Calculations on Ti on the Zr sublattice at the 180° domain boundary on (010) in polar orthorhombic ZrO2 (Pca2_1, No. 29) (with the tetragonal pattern reversed and the polar layers in register, which is locally Pbca, charge 0, defect at (0, 0, 0) of the non-polar parent's cell, one defect per 54 Å² of wall) with r²SCAN+rVV10 (remark: not checked against measurements) yield an E_bind (defect–wall, positive when attractive) of -0.004 eV and an absolute domain-to-domain energy difference of the defect of 0.001 eV.

With LDA on r²SCAN+rVV10 geometries, we obtain for La substituting for Hf at a (011)-oriented head-to-tail 90° domain wall in ferroelectric orthorhombic Hf0.5Zr0.5O2 (Pca21) (a twin that exchanges b and c, by the operation (a,c,b), cations ordered in planes that alternate along a, charge -1, defect at (0, 0, 0) of the non-polar parent's cell, one defect per 75 Å² of wall) (remark: not checked against measurements; the periodic cell distorts the wall's potential step; the wall slides freely from some places; uncorrected for its images' field, which can attract the wall) an E_bind (defect–wall, positive when attractive) of 0.197 eV.

With PBEsol on r²SCAN+rVV10 geometries, we obtain for silicon substituting for aluminum at the 180-degree domain wall on (21-30) in wurtzite AlN (an IDB* with a kink every 2½ cells, whose step moves those kinks, at -2% biaxial strain across the polar axis, charge +1, one defect per 81 Å² of wall) (remark: not checked against measurements; uncorrected for its images' field, which can attract the wall) an E_bind (defect–wall, positive when attractive) of 0.102 eV and an absolute domain-to-domain energy difference of the defect of 0.000 eV.

Calculations on tantalum substituting for aluminum at the 180-degree domain wall on (10-10) in wurtzite AlN (the zigzag inversion boundary IDB*, charge +2, one defect per 185 Å² of wall) with PBEsol on r²SCAN+rVV10 geometries (remark: not checked against measurements; uncorrected for its images' field, which can attract the wall) yield an E_bind (defect–wall, positive when attractive) of 0.115 eV and an absolute domain-to-domain energy difference of the defect of 0.000 eV.

Calculations on substitutional Zr_Ti at the 180° domain boundary on (100) in tetragonal BaTiO3 (with a and b clamped to SrTiO3, charge 0, defect at (0.5, 0.5, 0.5) of the non-polar parent's cell, one defect per 65 Å² of wall) with PBEsol on r²SCAN+rVV10 geometries (remark: not checked against measurements) yield an E_bind (defect–wall, positive when attractive) of 0.026 eV and an absolute domain-to-domain energy difference of the defect of 0.000 eV.

Calculations on the Sc-on-Li substitutional defect at the 180° ferroelectric domain wall parallel to (11-20) in R3c LiNbO3 (the Y wall, charge +2, defect at (0.25, 0.25, 0.25) of the non-polar parent's rhombohedral cell, one defect per 82 Å² of wall) with r²SCAN+rVV10 (remark: not checked against measurements; uncorrected for its images' field, which can attract the wall) yield an E_bind (defect–wall, positive when attractive) of 0.021 eV and an absolute domain-to-domain energy difference of the defect of 0.000 eV.

Calculations on Al on the Hf sublattice at the 180° domain boundary on (100) in polar orthorhombic HfO2 (Pca2_1, No. 29) (with the tetragonal pattern reversed and the polar layers in register, charge -1, defect at (0, 0, 0) of the non-polar parent's cell, one defect per 51 Å² of wall) with LDA on r²SCAN+rVV10 geometries (remark: not checked against measurements; the wall slides freely from some places; the wall is held partway through a step, so it depends on the defects' spacing; uncorrected for its images' field, which can attract the wall) yield an E_bind (defect–wall, positive when attractive) of 0.326 eV.

With r²SCAN on r²SCAN+rVV10 geometries, we obtain for a proton bound to O at the 180° domain wall on (100) in polar orthorhombic (Pca21) Hf0.5Zr0.5O2 (with the tetragonal pattern kept and the polar layers in register, cations ordered in planes that alternate along c, charge +1, defect at (0.25, 0.75, 0.25) of the non-polar parent's cell, 3-fold O site, one defect per 51 Å² of wall) (remark: not checked against measurements; the fixed cell favours places midway through a step; uncorrected for its images' field, which can attract the wall) an E_bind (defect–wall, positive when attractive) of 0.071 eV.

With HSE06 on r²SCAN+rVV10 geometries, we obtain for Sc in place of Al paired with O in place of N at the 180° domain wall on (21-30) in wurtzite AlN (an IDB* with a kink every 2½ cells, whose step moves those kinks, charge +1, defect at (0.333, 0.667, 0) and (-0.333, 0.333, 0) of the non-polar parent's cell, one defect per 123 Å² of wall) (remark: not checked against measurements; uncorrected for its images' field, which can attract the wall) an E_bind (defect–wall, positive when attractive) of 0.211 eV and an absolute domain-to-domain energy difference of the defect of 0.000 eV.

Calculations on co-substituted Si_Al–C_N pair at the 180° (21-30) DW in wurtzite-phase AlN (an IDB* with a kink every 2½ cells, whose step moves those kinks, charge 0, defect at (0.333, 0.667, 0) and (-0.333, 0.333, 0) of the non-polar parent's cell, one defect per 82 Å² of wall) with LDA on r²SCAN+rVV10 geometries (remark: not checked against measurements) yield an E_bind (defect–wall, positive when attractive) of 0.070 eV and an absolute domain-to-domain energy difference of the defect of 0.000 eV.

With LDA on r²SCAN+rVV10 geometries, we obtain for hafnium substituting for aluminum at the 180-degree domain wall on (10-10) in wurtzite AlN (the zigzag inversion boundary IDB*, charge +1, one defect per 185 Å² of wall) (remark: not checked against measurements; uncorrected for its images' field, which can attract the wall) an E_bind (defect–wall, positive when attractive) of 0.029 eV and an absolute domain-to-domain energy difference of the defect of 0.000 eV.

Calculations on an oxygen vacancy point defect sitting on the 180° wall between polar domains, wall plane (21-30), in ZnO with the wurtzite (B4) structure (an IDB* with a kink every 2½ cells, whose step moves those kinks, charge +2, one defect per 89 Å² of wall) with HSE06 on r²SCAN+rVV10 geometries (remark: not checked against measurements; uncorrected for its images' field, which can attract the wall) yield an E_bind (defect–wall, positive when attractive) of 0.228 eV and an absolute domain-to-domain energy difference of the defect of 0.000 eV.

Calculations on Y in place of Zr paired with a vacancy of O at the 180° domain wall on (010) in polar orthorhombic (Pca21) ZrO2 (with the tetragonal pattern kept and the polar layers in register, charge +1, defect at (0, 0, 0) and (0.25, -0.25, 0.25) of the non-polar parent's cell, 3-fold O site, one defect per 54 Å² of wall) with HSE06 on r²SCAN+rVV10 geometries (remark: not checked against measurements; the defect's form is only metastable; the wall slides freely from some places; uncorrected for its images' field, which can attract the wall) yield an E_bind (defect–wall, positive when attractive) of 0.409 eV.

With HSE06 on r²SCAN+rVV10 geometries, we obtain for V_O point defect at the 180° DW on (010) in o-Hf0.5Zr0.5O2 (Pca2_1) (with the tetragonal pattern kept and the polar layers in register, cations ordered in planes that alternate along c, charge +2, defect at (0.25, 0.25, 0.25) of the non-polar parent's cell, 4-fold O site, one defect per 53 Å² of wall) (remark: not checked against measurements; the wall slides freely from some places; uncorrected for its images' field, which can attract the wall) an E_bind (defect–wall, positive when attractive) of 0.687 eV.

With r²SCAN+rVV10, we obtain for calcium substituting for aluminum at the 180-degree domain wall on (21-30) in wurtzite AlN (an IDB* with a kink every 2½ cells, whose step moves those kinks, charge -1, one defect per 82 Å² of wall) (remark: not checked against measurements; uncorrected for its images' field, which can attract the wall) an E_bind (defect–wall, positive when attractive) of 0.132 eV and an absolute domain-to-domain energy difference of the defect of 0.000 eV.

Calculations on N on the O sublattice at the 180° domain boundary on (010) in polar orthorhombic HfO2 (Pca2_1, No. 29) (with the tetragonal pattern kept and the polar layers in register, at -1% biaxial strain across the polar axis, charge -1, defect at (0.25, 0.75, 0.25) of the non-polar parent's cell, 3-fold O site, one defect per 53 Å² of wall) with HSE06 on r²SCAN+rVV10 geometries (remark: not checked against measurements; the wall slides freely from some places; the wall is held partway through a step, so it depends on the defects' spacing; uncorrected for its images' field, which can attract the wall) yield an E_bind (defect–wall, positive when attractive) of 0.290 eV.

With HSE06 on r²SCAN+rVV10 geometries, we obtain for La_Hf–V_O complex at the 180° (110) domain wall in orthorhombic Pca2_1 HfO2 (with the tetragonal pattern reversed and the polar layers in register, charge +1, defect at (0, 0, 0) and (0.25, -0.25, 0.25) of the non-polar parent's cell, 3-fold O site, one defect per 73 Å² of wall) (remark: not checked against measurements; the wall slides freely from some places; uncorrected for its images' field, which can attract the wall) an E_bind (defect–wall, positive when attractive) of 1.210 eV.

With r²SCAN on r²SCAN+rVV10 geometries, we obtain for the W-on-Nb substitutional defect at the 180° ferroelectric domain wall parallel to (11-20) in R3c LiNbO3 (the Y wall, charge +1, defect at (0.5, 0.5, 0.5) of the non-polar parent's rhombohedral cell, one defect per 82 Å² of wall) (remark: not checked against measurements; uncorrected for its images' field, which can attract the wall) an E_bind (defect–wall, positive when attractive) of 0.036 eV and an absolute domain-to-domain energy difference of the defect of 0.001 eV.

With r²SCAN+rVV10, we obtain for magnesium substituting for aluminum at the 180-degree domain wall on (10-10) in wurtzite AlN (the zigzag inversion boundary IDB*, charge -1, one defect per 93 Å² of wall) (remark: not checked against measurements; uncorrected for its images' field, which can attract the wall) an E_bind (defect–wall, positive when attractive) of 0.083 eV and an absolute domain-to-domain energy difference of the defect of 0.000 eV.

Calculations on gallium substituting for aluminum at the 180-degree domain wall on (21-30) in wurtzite AlN (an IDB* with a kink every 2½ cells, whose step moves those kinks, charge 0, one defect per 123 Å² of wall) with PBEsol on r²SCAN+rVV10 geometries (remark: not checked against measurements) yield an E_bind (defect–wall, positive when attractive) of 0.001 eV and an absolute domain-to-domain energy difference of the defect of 0.000 eV.

With PBEsol on r²SCAN+rVV10 geometries, we obtain for Sr in place of Hf at the 180° domain wall on (100) in polar orthorhombic (Pca21) Hf0.5Zr0.5O2 (with the tetragonal pattern reversed and the polar layers in register, cations ordered in planes that alternate along c, charge -2, defect at (0, 0, 0) of the non-polar parent's cell, one defect per 51 Å² of wall) (remark: not checked against measurements; uncorrected for its images' field, which can attract the wall) an E_bind (defect–wall, positive when attractive) of 0.254 eV and an absolute domain-to-domain energy difference of the defect of 0.007 eV.

With LDA on r²SCAN+rVV10 geometries, we obtain for co-substituted Sc_Ga–O_N pair at the 180° (21-30) DW in wurtzite-phase GaN (an IDB* with a kink every 2½ cells, whose step moves those kinks, charge +1, defect at (0.333, 0.667, 0) and (0.333, 0.667, -0.5) of the non-polar parent's cell, one defect per 87 Å² of wall) (remark: not checked against measurements; uncorrected for its images' field, which can attract the wall) an E_bind (defect–wall, positive when attractive) of 0.108 eV and an absolute domain-to-domain energy difference of the defect of 0.307 eV.

Calculations on the Ta-on-Li substitutional defect at the 180° ferroelectric domain wall parallel to (11-20) in R3c LiNbO3 (the Y wall, charge +4, defect at (0.25, 0.25, 0.25) of the non-polar parent's rhombohedral cell, one defect per 82 Å² of wall) with r²SCAN+rVV10 (remark: not checked against measurements; a deeper place may be missing; uncorrected for its images' field, which can attract the wall) yield an E_bind (defect–wall, positive when attractive) of 0.075 eV.

Calculations on lanthanum substituting for gallium at the 180-degree domain wall on (10-10) in wurtzite GaN (the zigzag inversion boundary IDB*, charge 0, one defect per 99 Å² of wall) with r²SCAN on r²SCAN+rVV10 geometries (remark: not checked against measurements) yield an E_bind (defect–wall, positive when attractive) of 0.133 eV and an absolute domain-to-domain energy difference of the defect of 0.000 eV.